First-principles data

Q: What does r2SCAN give for PtNi3GeSi3 (space group Pm, #6) (under biaxial strain of -0.8% in the (001) plane)?
A: The electronic DOS in a window of about ±0.2 eV centered on the Fermi energy is 0.320 states/eV per atom.

Q: What does rev-vdW-DF2 give for PbMgSSe (space group P-6m2, #187) (remark: doubtful)?
A: The lattice constant c is 13.52 angstrom.